DFT results

Within HSE06 ΔSCF on r²SCAN+rVV10 geometries, a surface Al atom (bonded to 3 O, and to Cl of the adsorbate; 0.5 Å above the adsorbate-free surface's top heavy atom) beside reacted Cl2 (split into Cl (on O) and Cl (on Al)) on pristine α-Al2O3(0001) (adsorption density 0.73 nm⁻²) (remark: its lab check passed, but had no case like this; its calibration, in a metal, may not carry over; other products may be lower) is found to have a binding energy Eb of the aluminum 2p3/2 level with respect to the vacuum level of the surface without adsorbates (calibrated to one measured line) of 77.71 eV. A surface Al atom (bonded to 6 Ni and 3 Al, and to N of the adsorbate; 0.2 Å above the adsorbate-free surface's top heavy atom) beside intact adsorbed SiH2(NMe2)2 on bare NiAl(110) surface (adsorption density 1.08 nm⁻²) was studied in PBEsol ΔSCF on r²SCAN+rVV10 geometries (remark: its lab check passed, but had no case like this; its calibration, in a metal, may not carry over), where its binding energy Eb of the aluminum 2p3/2 level with respect to the Fermi energy after calibration to one experimental line equals 72.86 eV.